Simulation summary

PBEsol on r²SCAN geometries run on W2C [P-31m], Y migration by the vacancy mechanism, on W's site, paired with a vacancy of W, rich limits set by the pure elements or spontaneous vacancies, ignoring other compounds (remark: the same calculation in r2SCAN missed its lab check; diffusion in real samples may be far faster) finished: W-rich activation energy for diffusion via equilibrium vacancies = 4.91 eV, C-rich activation energy for diffusion via equilibrium vacancies = 4.80 eV
r²SCAN run on 3C-SiC [F-43m], B on C's site next to a vacancy of C, 3C polytype, charge +1, Cs symmetry finished: interatomic distance d_B–Si from the defect B, averaged over 3 adjacent Si atoms = 1.899 Å, net spin magnetic moment = 0 μB